DFT results

* NbP (space group I41md), free-standing 0.66 nm thick (112) film, 6 atomic layers, unlike faces with the top one Nb-terminated, with 3.4 O atoms/nm² adsorbed in an ordered layer on the top face, 300 K, current along [11-1]: RPBE on rescaled r2SCAN geometries (remark: not checked against measurements) Sharvin conductance per unit width 2.03 G₀/nm, Sharvin conductance per unit area 0.239 ×10¹⁵ S/m², ballistic conductance per unit area relative to bulk 6.47, conductivity relative to bulk at the same constant relaxation time 3.52
* 3C-SiC crystal (F-43m) with 3.0×10²¹ sulfur atoms per cubic centimeter incorporated on 6.25% of its silicon sites, periodic array of neutral dopants, at the undoped r2SCAN lattice, site symmetry 3m, no spin-orbit coupling: HSE06 on r2SCAN geometries (remark: not checked against measurements; another form is close in energy, and other methods may prefer it; one dopant per cell can't show mixed charge states) free carriers per dopant in the host bands 0.00
* SiO2(101) (α-cristobalite, 4.9 single silanols/nm²), band of the umbrella of CH3 bonded to C (mixed with the wag of CH2 bonded to C and N; 8 modes per cell) at the reacting site after the step O-H* + Hf(NEt2)4 → O-Hf(NEt2)3* + HNEt2, 1.6 nm² cell: r2SCAN+rVV10 (remark: such values missed their lab check in r2SCAN+rVV10; the product may have lower forms) harmonic wave number of the lowest-energy mode in the band 1368 1/cm, harmonic vibrational frequency of the band's highest mode 1384 1/cm
* wurtzite ZnS with Cd on 8.33% of the cation sites, stress-free, one quasi-random Zn44Cd4S48 cell, single domain: GGA-PBEsol (remark: not checked against measurements) d33 2.4 pm/V, d31 -1.5 pm/V, d15 -4.0 pm/V, thin-film piezoelectric coefficient d33,f along c, substrate-clamped 1.38 pm/V
* Ge(001) with an overlayer of HfO2, Ge atom (bonded to 1 F at 1.78 Å and 3 Ge at 2.45 to 2.46 Å; bonded to the added F; 0.7 Å into the Ge from the interface) at a Ge dangling bond (backed by three Ge) with added F (charge 0; 0.1 Å into the amorphous HfO2 from the interface) in a stack: HSE06 ΔSCF (remark: atoms' shifts narrowly missed their lab check; one small model of the interface; includes a wider rearrangement of the stack; atoms move off their sites) Ge 2p BE shift vs. the same atom without the defect 0.36 eV
* outward diffusion of N at the stepped Rh(211) surface, the most weakly bound atom of an adsorbed layer of 9.9 N atoms/nm² (7 per cell), with the others left on the surface, from its most stable site up to 2.15 Å deep to that on the surface: RPBE + harmonic transition-state theory on rescaled rev-vdW-DF2 geometries and vibrations (remark: not checked against measurements; a whole plane shifted sideways, so it may depend on the slab's size) base-10 logarithm of the rate constant in s⁻¹ at 200 °C 5.7, base-10 logarithm of the rate constant in s⁻¹ at 300 °C 7.0, base-10 logarithm of the rate constant in s⁻¹ at 400 °C 7.9
* In2S3 bilayer (α-In2Se3 type) with the upper layer fourfold side down on the lower layer fourfold side up, sliding from AcBbA BcCaB to AcBbA CaAbC, under a vertical pressure of 1 GPa, sites lettered from the bottom, anions in capitals: optB86b-vdW (remark: not checked against measurements) monolayer 2D elastic constant C11 78.9 N/m, monolayer 2D elastic constant C12 28.6 N/m
* the aqueous cleavage of the Si-Si bond of Si(SiH3)F2-SiH3 (a cluster model of silicon) by water, 1 further explicit water, in pure water, direct path with no adduct: PBE0-D3(BJ)/SMD//B3LYP-D4 (remark: this method missed its lab check; the change with temperature is unreliable) log10 of the per-bond transition state theory rate in s⁻¹ at 80 °C in pure H2O -4.3, log10 of the per-bond transition state theory rate in s⁻¹ at 160 °C in pure H2O -2.4
* clean InP(110), etch step COF2(g) → COF (on 1 P) + F (on 1 In) (COF2 breaking its C-F bond), 1.47 nm² cell: ωB97M-V//r2SCAN+rVV10 (remark: not checked against measurements) reaction energy from the separated reactants to the product -1.03 eV
* first transition state in the aqueous cleavage of the Si-O bond of Si(OH)3-OCH3 (a cluster model of deposited SiO2) by water (helped by H3PO4), 3 further explicit waters, etchant at 1 mol/L, associative path; at this point: Si-O forms and H transfer: ωB97M-V/SMD//B3LYP-D4 WBI of the Si–O bond to the leaving group 0.49, central Si atomic charge (IAO) 1.89 e, leaving-oxygen IAO charge -0.62 e, bond order (Wiberg) of the nascent Si–O bond 0.30
* short-circuited TiN(111)/Pca2_1-Hf0.5Zr0.5O2(001)/TiN(111) heterostructure with each electrode terminated by its Ti plane, 8 cation planes thick, ordered alloy, rock-salt TiN strained to fit the film, abrupt single-domain model, polarization counted from cubic fluorite, with Hf in place of all the outermost cations at its top interface, polarized toward the top interface, planes counted from the interface that the polarization points away from: r2SCAN+rVV10 (remark: not checked against measurements) average cation charge from Bader analysis in cation layer 7 2.65 e, average cation charge from Bader analysis in cation layer 8 1.97 e
* bare buckled-dimer Ge(100), p(2×2) cell, following iodine adsorption to 4.7 × 10¹⁴ cm⁻², reaction I(g) → I(surface), 1.28 nm² cell: r2SCAN+rVV10 (remark: this method missed its lab check on metals) coverage-averaged reaction energy, 0 → this coverage -2.69 eV
* bare buckled-dimer Si(100), p(2×2) cell, following fluorine adsorption to 13.5 × 10¹⁴ cm⁻², removal of one surface atom as SiF2(g), 1.18 nm² cell: HSE06//r2SCAN+rVV10 (remark: not checked against measurements; a rebuilt layer, which a real surface needn't reach; an upper bound) removal energy at the easiest site found, with any ligands taken from the surface 1.95 eV
* gas-phase ion-pair formation e⁻ + Ti(SiMe3)(OMe)3 → Ti(SiMe3)(OMe)2⁺ (rearranged) + OCH3⁻ + e⁻: ωB97M-V//ωB97X-D3(BJ) (remark: not checked against measurements) thermodynamic threshold energy at 0 K 8.84 eV
* the gas-phase protolysis HfCl3F + HF → HfCl2F2 + HCl: ωB97X-D3(BJ) length of the reacting Hf–Cl bond in the first reactant 2.32 Å, Mayer bond order (MBO) of the reactive Hf–Cl bond in the first reactant 1.14, Hirshfeld charge of Hf in the first reactant 0.76 e, d(H–F) of the reacting bond in the second reactant 0.93 Å, MBO of the reacting H–F bond in reactant 2 0.97
* zinc-blende SiGe, Cr in an interstitial position (Cr_i), an ordered alloy, charge +1, spin 5/2, about Td symmetry, nucleus: Cr with 4 Si at 2.51 Å and 6 Ge at 2.81 to 2.82 Å, part of the defect and with the most spin: HSE06 hybrid DFT (remark: not checked against measurements) nuclear quadrupole coupling e²qQ/h of ⁵³Cr 0.00 MHz
* amorphous In-Ga-Zn oxide (In:Ga:Zn = 3:1:2), In atom (bonded to 6 O; 3.48 Å from the defect) at interstitial H (charge +1; as a hydroxyl; nearest metals Zn at 2.5 Å, In at 2.5 Å, In at 2.8 Å, In at 2.9 Å and Ga at 2.9 Å): LAK on r2SCAN geometries (remark: such values missed their lab check, which had only other elements; a learned potential made the glass) ¹¹⁵In NMR quadrupolar coupling parameter C_Q 98 MHz
* amorphous Ga-Zn-O with Ga:Zn = 5:1, O atom (bonded to 3 Ga; 3.70 Å from the defect) at interstitial H (charge +1; as a hydroxyl; nearest metals Ga at 2.3 Å, Ga at 2.5 Å, Zn at 2.6 Å, Ga at 2.6 Å and Zn at 3.1 Å): LAK on r2SCAN geometries (remark: such values missed their lab check; a learned potential made the glass) C_Q(¹⁷O) 5.40 MHz
* product adduct in the gas-phase ligand-exchange reaction of HfH2(CH3O)2 with SiH4 to give HfH3(CH3O) and SiH3OCH3, singlet: PW6B95-D3(BJ)//ωB97X-D3(BJ) (remark: not checked against measurements) H − H(separated reactants) at 298 K 38.0 kJ mol⁻¹
* bilayer of a-Hf0.5Zr0.5O2 on top of a-SiO2, Zr atom (bonded to 6 O at 2.01 to 2.47 Å; 4.5 Å from the defect's centre; 6.1 Å into the amorphous Hf0.5Zr0.5O2 from the interface) at interstitial H (charge -1; 3.0 Å into the amorphous Hf0.5Zr0.5O2 from the interface) in a stack: HSE06 hybrid DFT (remark: one small model of the interface) IAO atomic charge of zirconium in the electronic ground state 1.62 e
* O3 adsorbed on Ru(10-15) precovered with 1.2 dmbd per nm², 1.69 nm² cell, dmbd: 2,3-dimethylbutadiene: rev-vdW-DF2 (remark: this method missed its lab check on clean surfaces; includes a transfer of charge that depends on the cell, and is probably overstated; an adsorbed state may be short-lived; only a state on top of the layer, and a chemisorbed one may have been missed; it may split as it lands) E_ads (negative if bound) -0.70 eV
* TiB2 (space group P6/mmm, no. 191), V_Ti–F complex, F next to 1 B, including the vacancy's formation, F taken from HF with release of H2, removed Ti referred to the pure element: r2SCAN meta-GGA (remark: not checked against measurements) E_sol (no ZPE) 8.68 eV, E_sol (with ZPE) 8.63 eV
* β-Si3N4(0001) slab with 6.0 NH2 and 6.0 NH surface sites per nm², reaction N-H* + InCl3 → N-InCl2* + HCl (first ligand exchange), 1.50 nm² cell: r2SCAN+rVV10 post-reaction bond distance R(In-N) of the newly formed bond 2.09 Å
* amorphous phase of InGaZnO4 (270 K/ps quench), In atom (neighbours O at 2.07, 2.10, 2.13, 2.13 and 2.17 Å; nearest metal Ga at 3.10 Å; 5.12 Å from the defect) at an O vacancy holding one H (charge 0; as H on metal; the missing O was bonded to 1 In, 1 Ga and 2 Zn; nearest metals Ga at 1.8 Å, Zn at 1.9 Å, Zn at 2.2 Å, In at 2.4 Å and Zn at 3.4 Å): HSE06 on r2SCAN geometries (remark: not checked against measurements; a learned potential made the glass; it may ionize in a larger cell; this method's Ga and In couplings were 30 to 70% too small in two measured radicals; the isotropic part lacks core polarization; this form is never the stable one in HSE06) ¹¹⁵In Fermi contact hyperfine coupling 124 MHz, principal ¹¹⁵In hyperfine coupling constant of least magnitude 122 MHz, ¹¹⁵In hyperfine interaction along the principal axis of second-strongest coupling 122 MHz, largest-magnitude eigenvalue of the In-115 hyperfine matrix 127 MHz